First-principles data

amorphous InGaZnO4 of low density (5.24 g/cm³), O atom (neighbours Ga at 1.83 Å (which has 3 O), In at 2.15 Å (5 O), In at 2.17 Å (5 O); 2.78 Å from the defect) at an O vacancy (charge +1; the missing O was bonded to 2 Ga and 2 Zn; nearest metals Ga at 1.7 Å, Zn at 2.1 Å, Zn at 2.3 Å, Ga at 2.6 Å and Zn at 3.5 Å)
functional: DFT (r2SCAN)
remark: a learned potential made the glass; the structure isn't a minimum in HSE06; this form is never the stable one in HSE06
net s spin on the atom (in its PAW sphere): 0.007 electrons
net p spin on the atom (in its PAW sphere): 0.052 electrons